DFT results

compound, system, functional, remark, result
"Ti(HCl)NCl₃(a) → TiNCl₃(a) + HCl(a), TiN(100), N/Ti termination", -, rev-vdW-DF2, "this method missed its lab check; freeing the products takes more than this barrier; only an estimate, as no saddle converged; a reactant or product has no intact minimum", activation barrier from the adsorbed reactant 0.20 eV
alpha-quartz SiO2, "carbon dopant on an oxygen site, net spin 1 μB at charge -1 and 0 μB at charge -2", DD-r2SCAN, "one vibration describes it poorly; such barriers missed their lab check, and real ones can be far lower", classical capture barrier from the configuration-coordinate curves (electron capture at charge -1) 0.17 eV; Marcus capture barrier (electron capture at charge -1) 0.05 eV